PBEsol on rescaled r2SCAN geometries predicts that cleavage along the (0001) plane of hexagonal ZnS (zinc(II) sulfide) (space group P6$_3$mc) (wurtzite, stepped cut, in-plane cell a = 7.62 Å, b = 7.62 Å, γ = 60°) (remark: not checked against measurements; may depend on the slab's thickness) has a relaxed work of separation W$_{sep}$ for the lowest-energy structure found with r2SCAN (both surfaces combined) of 1.46 J/m2.

PBE0-D3(BJ)/SMD//B3LYP-D4 predicts that Ge–Si bond oxidation by aqueous H$_2$O$_2$/HCl in the Ge(SiH$_3$)$_3$-SiH$_3$ cluster model of SiGe (+3 explicit H2O, [preassociated etchant] = 1 M, one-step oxidation) (remark: this method missed its lab check) has a ΔG$_{RC}$ relative to isolated reactants (T = 25 °C) of 33.3 kJ mol⁻¹, a ΔG‡ relative to separated reactants for Ge-O bond formation, Si-O bond formation, Ge-Si bond breaking, O-O bond breaking and H transfer, 25 °C of 121.1 kJ mol⁻¹ and a G$_{rel}$ of the product complex (25 °C, reference: infinitely separated reactants) of -384.5 kJ mol⁻¹.

r2SCAN+rVV10 gives the reaction La-O + NH3 → La-NH2 + H-O of one molecule with one La-O bond in amorphous phase of La$_2$Hf$_2$O$_7$ (reaction at one typical 2.57 Å bond, where the attacked La has 6 O ligands and the departing O binds 4 La at 97°, 98° and 146° to that bond) (remark: this method missed its lab check on reaction energies; a learned potential made the glass; other bonds change too; the search is unsure in glasses with a metal; the attacked bond doesn't fully break) a Gibbs energy of reaction Δ$_r$G (25 °C, all partial pressures 1 bar) of 1.34 eV, a Gibbs energy of reaction Δ$_r$G (400 °C, all partial pressures 1 bar) of 1.97 eV and a Gibbs energy of reaction Δ$_r$G (900 °C, all partial pressures 1 bar) of 2.76 eV.

r2SCAN ΔSCF gives an Y–Y defect pair (YSn–YSn) in α-tin(II) oxide (charge 0, atom: Y with 5 O at 2.17 to 2.28 Å, part of the defect) (remark: such values missed their lab check, which had only other elements) an initial-state term of ΔE$_B$(Y 3d) (reference: Y on the Sn site, defect charge +1) of -0.84 eV.

r2SCAN+rVV10//rev-vdW-DF2 predicts that H* on Ir(211) with 9.1 pre-adsorbed CO* per nm² (1.09 nm² surface supercell) (remark: the same calculation in rev-vdW-DF2 missed its lab check on clean surfaces) has a formation energy w.r.t. H$_2$ gas of -0.60 eV and a weakening of adsorption relative to the clean surface (positive if weaker) of 0.32 eV.

TASK predicts that V_O near the HfO$_2$/GaN(0001) interface (3.7 Å into amorphous HfO$_2$ from interface 1 (Ga face, (0001), of GaN), site bonded to 3 Hf) (remark: one site in one model; includes a wider rearrangement of the stack; not converged with the cell's size; a lower structure may be missing; the same calculation in HSE06 missed its lab check) has a spacing of the (q/q−1) and (q+1/q) charge transition levels, U_eff = ε(q/q−1) − ε(q+1/q), at q = +1 of 0.20 eV.

HSE06 ΔSCF on r2SCAN+rVV10 geometries predicts that a C atom (in C7H9Ru; bonded to H, 2 C and Ru; one of 4 alike) of the adsorbed product of the step N-H* + Ru(EtCp)2 → N-Ru(EtCp)* + EtCpH on β-Si3N4(0001) with 6.0 NH2 and 6.0 NH per nm² (coverage 0.67 per nm²) (remark: not checked against measurements; the product may have lower forms) has a core-level C 1s binding-energy shift (relative to C bonded to H, 2 C and Ru in gaseous Ru(EtCp)2, the lower in binding energy of 2 such) of -1.08 eV.

LAK on r2SCAN geometries gives an O atom (bonded to 1 In and 3 Ga; 3.54 Å from the defect) at interstitial H (charge +1; as a hydroxyl; nearest metals Ga at 2.5 Å, In at 2.9 Å, In at 2.9 Å, Ga at 3.0 Å and Ga at 3.2 Å) in amorphous In-Ga-O with In:Ga = 1:2 (remark: such values missed their lab check; a learned potential made the glass; the structure isn't a minimum in HSE06) a nuclear quadrupole coupling constant C_Q of ¹⁷O of 3.24 MHz.

DFT (r2SCAN) predicts that C at the O position (CO) in hexagonal lanthanum(III) oxide (total spin moment of 1 μB in the +3 charge state and 2 μB in the +2 charge state, with a metastable structure in the +2 charge state) (remark: one charge is never the lowest (negative U); such values missed their lab check) has a Franck–Condon energy E$_{FC}$ in final charge state +3, from the ground-state geometry of initial charge state +2 of 1.08 eV, a Huang–Rhys S of the final charge state +3 after a vertical transition at the geometry of charge state +2 of 47, an effective phonon energy at charge +3, +3/+2 configuration coordinate of 18 meV and an effective phonon energy at charge +2, +3/+2 configuration coordinate of 17 meV.

PBEsol on r2SCAN geometries gives W_i in a-SiCN:H ([H] = 39 at.%) (q = 0 e, averaged over the simulation cells) (remark: not checked against measurements; the glass is a bond-switching model; an electronic state is unsure; a saddle is unconfirmed; a lower path may be missing; charge or spin leaves the guest in some cells) an effective migration barrier over 10 Å, measured from the lowest site of 6.58 eV.

TASK gives interstitial O near the interface of Al2SiO5 on GaN(0001) (1.3 Å into the amorphous Al2SiO5 from interface 2, the N face, (000-1), of GaN against Al2SiO5, bonded to 2 Al + 1 Si at charge +2, bonded to 3 Al at charge -2) (remark: one site in one model; a metastable level in HSE06; the glass itself may hold the carrier; includes a wider rearrangement of the stack; its depth differs with its charge; the same calculation in HSE06 missed its lab check) a -1/-2 CTL relative to the GaN VBM of 0.29 eV.

r2SCAN+rVV10//rev-vdW-DF2 predicts that the reaction Cu(hfac)(cod)(g) + 18/5 H2O(g) → Cu(s) + cod(g) + 14/5 CO2(g) + 11/10 C2H2(g) + 6 HF(g) (cod: 1,5-cyclooctadiene, hfac: hexafluoroacetylacetonate) (remark: this method missed its lab check, putting depositions too far uphill) has a reaction energy without zero-point or thermal corrections of 1.39 eV, a Gibbs free energy of reaction at 200 °C and 1 bar partial pressure of each gas of -3.51 eV, a Gibbs free energy of reaction at 300 °C and 1 bar partial pressure of each gas of -4.45 eV and a Gibbs free energy of reaction at 400 °C and 1 bar partial pressure of each gas of -5.39 eV.

r2SCAN+rVV10 predicts that the reaction H(surface) + 1/2 Cl2(g) → Cl(surface) + 1/2 H2(g) on Ge(100)-(2×1):H (one H on each dimer atom) with 6.3 H per nm² replaced by Cl (surface unit cell of 1.28 nm²) (remark: this method missed its lab check on metals) has a mean energy change of the reaction on going from zero to this coverage of -1.58 eV.

r2SCAN+rVV10 gives dicobalt hexacarbonyl tert-butylacetylene adsorbed on bare β-Ga2O3(010) (coverage 0.73 × 10¹⁴ cm⁻², molecular state) (remark: not checked against measurements; the surface is metastable, as it has a lower form) an adsorption energy, negative when adsorption is favourable of -2.28 eV.

PBEsol ΔSCF on r2SCAN+rVV10 geometries predicts that a C atom (in a molecule with no bond to the surface; bonded to H and 2 C; one of 5 alike) of intact adsorbed PhSH on H/Ru(0001) (1 ML, fcc hollow) (adsorbed at an areal density of 0.99/nm²) (remark: not checked against measurements; a charge-transfer final state, so the main line may lie higher) has a core-level C 1s binding-energy shift (relative to C bonded to H and 2 C in gaseous PhSH, a mean over 5 such atoms, after adding the adsorbate-free surface's work function) of -1.04 eV.

r2SCAN+rVV10 predicts that the reaction Si-CH3 + CH3OH → Si-OCH3 + CH4 of one molecule with one Si-CH3 bond in p-OSG (SiCOH) with 2 CH3 per 3 Si (cell composition Si$_{27}$C$_{18}$O$_{45}$H$_{54}$) (cleavage product of one typical scissile bond (1.83 Å), from attack at Si bearing 3 O and 1 C, leaving-group C attached to 3 H and 1 Si at 110°, 110° and 112° to the original bond) (remark: the glass is a bond-switching model) has a Si–O distance (attacked atom to the molecule's O) of 1.62 Å.

hybrid DFT (HSE06) gives Be on C's site next to Be on C's site in C (space group Fd-3m) (charge 0, spin 1, about C3v symmetry, nucleus: Be with 6 C at 1.60 to 2.04 Å and 1 Be at 1.86 Å, part of the defect, 3.12 Å from the atom with the most spin) a ⁹Be isotropic hyperfine interaction constant a of 0.35 MHz, a ⁹Be anisotropic hyperfine parameter b (A∥ = a + 2b) of 0.50 MHz, a ⁹Be quadrupole coupling constant of 2.36 MHz, an EFG asymmetry parameter η of 0.00, a ∫(ρ↑ − ρ↓) dV over the atom's Voronoi cell of 0.043 electrons and a s-projected spin magnetization within the atom's PAW sphere of 0.001 electrons.

LDA on r2SCAN+rVV10 geometries predicts that a shorted capacitor of monoclinic (P21/c) HfO2 (001) between RuAl(110) electrodes (8 cation planes thick, clamped to the polar phase's lattice, twofold axis a along the polar phase's long axis, CsCl-type RuAl strained to fit the film, abrupt single-domain model) (remark: the same calculation in HSE06 missed its lab check) has an electron injection barrier (average of top and bottom contacts) of 1.20 eV and a hole barrier height averaged over both interfaces of 2.78 eV.

r2SCAN+rVV10//rev-vdW-DF2 gives the reaction Cu(cyclo[CH2CH2CHCHCH2CHCHCH])(hfac)* → Cu(hfac)* + cyclo[CH2CH2CHCHCH2CHCHCH]* on Al/Cu-terminated θ-CuAl2(101) (hfac: hexafluoroacetylacetonate) (remark: the same calculation in rev-vdW-DF2 missed its lab check; a bond is so stretched that an adsorbate may be little more than its pieces) an activation energy (E$_a$) relative to the adsorbed reactant state of 0.39 eV.

hybrid DFT (HSE06) gives substitutional hafnium (Hf_In) near the interface in an amorphous HfO$_2$-on-In$_2$O$_3$ stack, both layers amorphous (layer: amorphous In$_2$O$_3$, distance from interface 1: 3.0 Å, bonded atoms: 6 O) (remark: one site in one model; a metastable level; the glass itself may hold the carrier; includes a wider rearrangement of the stack; involves a charge at which the stack's own anions bond to each other; not converged with the cell's size) a Fermi level above the amorphous In$_2$O$_3$ VBM at which charge states +3 and +2 have equal formation energy of 1.63 eV, a conduction band minimum of amorphous In$_2$O$_3$ minus the (+3/+2) charge transition level of 0.41 eV, a Fermi level above the amorphous HfO$_2$ VBM at which charge states +3 and +2 have equal formation energy of 1.88 eV and a conduction band minimum of amorphous HfO$_2$ minus the (+3/+2) charge transition level of 3.68 eV.

harmonic transition-state theory on r2SCAN+rVV10//rev-vdW-DF2 gives the reaction Al(C2H5)2(Cp)* → Al(C2H5)(Cp)* + C2H5* on Al/Co-terminated CoAl(110) (remark: the same calculation in rev-vdW-DF2 missed its lab check on barriers; an adsorbate's ring lies on the surface, and has nearly left its metal; the program warned about an electronic state; the slab's lower magnetic state isn't used) a base-10 logarithm of the forward reaction rate constant in s⁻¹ at 200 °C of 13.0, a base-10 logarithm of the forward reaction rate constant in s⁻¹ at 300 °C of 12.9, a base-10 logarithm of the forward reaction rate constant in s⁻¹ at 400 °C of 12.9 and a log10(k$_{rev}$/s⁻¹) at 300 °C, per site at unit coverages of 8.2.

DFT (r2SCAN) gives an ordered alloy with Fe substituting for 1 of 16 Mo atoms in Mo (molybdenum) (space group Im-3m) (Mo$_{15}$Fe cell in Pm-3m, no net charge, uniaxial-stress tension in [100], other stress components zero) a true tensile stress at 1% strain of 3.67 GPa, a true tensile stress at 2.5% strain of 8.72 GPa, a true tensile stress at 5% strain of 16.1 GPa, a true tensile stress at 7.5% strain of 22.0 GPa, a true tensile stress at 10% strain of 26.3 GPa and a true tensile stress at 11.2% strain of 27.4 GPa.

ωB97M-V//r2SCAN+rVV10 predicts that the ligand transfer F* + Hacac → acac* + HF, which hands acac to the added Ga atom (originally bonded to 6 F) on GaF$_3$ (01-12) with one GaF$_3$ unit added (surface unit cell of 2.01 nm²) (remark: not checked against measurements; the product has a lower form) has a reaction energy at infinite separation of both reactants and products of -0.67 eV and an energy of the desorbed gaseous product relative to its adsorbed state of 0.30 eV.

LAK on r2SCAN geometries gives an O atom (bonded to 1 Ga and 3 Zn; 2.92 Å from the defect) at an O vacancy (charge +2; the missing O was bonded to 2 Ga and 1 Zn; nearest metals Zn at 2.1 Å, Ga at 2.4 Å, Zn at 2.9 Å, Ga at 2.9 Å and In at 3.1 Å) in InGaZnO$_4$ (amorphous) (remark: such values missed their lab check; a learned potential made the glass) a nuclear quadrupole coupling constant C_Q of ¹⁷O of -1.45 MHz.

hybrid DFT (HSE06) gives H_i in a-In-Ga-Sn-O (In:Ga:Sn = 4:1:1) (averaged across samples) (remark: a learned potential made the glass; the activation energy is too high, to judge by measurements on In-Ga-Zn oxides) an E$_m$ (long-range, from the deepest site), q = +1 of 1.43 eV.

r2SCAN on r2SCAN+rVV10 geometries gives the reaction Si-O + NH3 → Si-NH2 + H-O of one molecule with one Si-O bond in low-density a-SiO$_2$ (single site chosen for a low-energy TS and product: bond length 1.63 Å, Si under attack bound to 4 O, departing O bound to 2 Si with a bond angle of 160°) (remark: barely checked against measurements; the glass is a bond-switching model; probably about 0.2 eV too low, to judge by coupled cluster on molecules) a barrier height ΔE‡ relative to the infinitely separated molecule and glass of 0.76 eV and an E$_a$ (from the molecule's lowest state next to the bond) of 1.41 eV.

one-shot HSE06 on r2SCAN+rVV10 orbitals and geometries predicts that a free-standing (001) film of 6 cation layers cut from antipolar orthorhombic (Pbca) ZrO2 (indexed on a 10.1 × 5.3 × 5.1 Å cell, bare, doped with 2 Al for Zr and 1 O vacancy per 53 Å² cell, dopants in the outermost cation layer) (remark: not checked against measurements; the k-mesh can miss a band edge) has an E$_{vac}$ − E$_{VBM}$ at the surface closest to the dopants of 7.51 eV, an energy from the valence band maximum to the vacuum level at the far face of 7.53 eV, an electron affinity (E$_{vac}$ − E$_C$), near-dopant face of 2.64 eV, a depth of the conduction band minimum below the vacuum level of the far face of 2.66 eV and a theoretical energy gap (counting any surface states) of 4.9 eV.

DFT (r2SCAN) gives a Hf–N defect pair (HfAl–NO) in α-aluminium oxide (space group R-3c) (minimum-energy configuration at every charge state) (remark: the supercell may bias an open shell's anisotropy; not checked against measurements) a dΔE_f/dε for (001) in-plane biaxial strain (positive in tension), q = +1, ε$_F$ = 0 at the VBM of -254 meV/%, a rate of change of the formation energy with uniaxial-stress tensile strain along [100], q = +1, Fermi energy at the valence band edge, lowest value over orientations of -105 meV/% and a max. dE_f/dε over orientations (uniaxial stress ∥ [100], tensile ε > 0, q = +1, E$_F$ = E$_{VBM}$) of -82 meV/%.

r2SCAN on HSE06 geometries predicts that a Ca–Zr defect pair (CaY–ZrY) in cubic yttrium(III) oxide (charge +1, spin 1/2, on the Y site with 6 O at a mean 2.28 Å and the Y site with 6 O at a mean 2.28 Å, about C1 symmetry, nucleus: O with 4 Y at 2.25 to 2.34 Å, 2.85 Å from the atom with the most spin) (remark: in a test radical the isotropic part was over 25% off the all-electron value) has an isotropic ¹⁷O HFCC of -10.8 MHz and an anisotropic ¹⁷O hyperfine coupling constant b (A∥ = a + 2b) of -13.4 MHz.

binary-encounter-Bethe (BEB) theory on G0W0 levels//ωB97X-D3(BJ) gives gaseous BBr3(NCMe) (name: (acetonitrile)tribromoboron) (remark: not checked against measurements) an electron-impact TICS at 10 eV of 0.242 Å², an electron-impact TICS at 12 eV of 2.20 Å², an electron-impact TICS at 15 eV of 5.61 Å², an electron-impact TICS at 20 eV of 10.7 Å², an electron-impact TICS at 30 eV of 17.3 Å² and an electron-impact TICS at 50 eV of 21.8 Å².

DFT (r2SCAN) predicts that hexagonal TaSi$_2$ (tantalum disilicide) (space group P6$_2$22) (C40 phase, under uniaxial tensile stress along [2-1-10]) has a dilatation at 15% applied strain in tension of 10.7 %, a dilatation at 17.5% applied strain in tension of 12.3 %, a dilatation at 20% applied strain in tension of 13.9 % and a dilatation at 22.5% applied strain in tension of 15.3 %.

ωB97M-V/SMD//B3LYP-D4 predicts that TS2 (Sc–N bond cleavage, ScN model cluster ScF$_2$(H$_2$O)-NHSc(OH)$_2$(H$_2$O), aqueous F⁻ etchant) (3 further explicit waters, etchant at 1 mol/L, a path on which the metal first binds the new group; at this point: Sc-N breaks and H transfer) has a Sc-N WBO (bond to leaving group) of 0.13, a charge of the central Sc in Knizia's intrinsic atomic orbital scheme of 1.42 e and an IAO charge on the leaving N of -1.01 e.